Calculated properties

## LaIr3Sn2 in P6/mmm
r²SCAN results
Im ε_inter at ħω = 3 eV: 13
Im ε_inter at ħω = 5 eV: 8.6

## C12H24B2F8Na5NdO21 in R32, no. 155
r2SCAN+rVV10 results
remark: 4f levels left out
E_hull: 119 meV/atom
theoretical density: 2.17 g cm⁻³

## TaV(PO4)3 in R3c, no. 161
r2SCAN+U results
depth of the other spin channel's band edge below the valence band maximum: 1.12 eV
opposite-spin conduction band edge above the CBM: 0.83 eV

## KLiZn2O3 in P42/mnm
HSE06 results
calculated band gap Eg: 3.60 eV